Within r2SCAN+rVV10, the band of the Si-O stretch of OH bonded to Si (mixed with the bend of OH bonded to Si; motion of the slab's own bonds; the 2nd highest in wavenumber of 3 such; 3 modes per cell) at the reacting site after the step O-H* + SiPh(OMe)3 → O-SiPh(OMe)2* + MeOH on low-cristobalite SiO2(101) (single-silanol coverage: 4.9 nm⁻²) (cell area 1.6 nm²) (remark: such values missed their lab check in r2SCAN+rVV10; the product may have lower forms) is found to have an ω_harm (lowest mode of the band) of 955 cm-1, a maximum harmonic wavenumber among the band's modes of 971 cm-1, a harmonic vibrational frequency for an electric field normal to the surface of 956 cm-1 and a harmonic frequency for in-plane polarization of 961 cm-1.